Calculated properties

At the HSE06 level, KTaCl6 (potassium hexachlorotantalate(V)) [C2/c] shows a theoretical minimum direct band gap of 3.89 eV.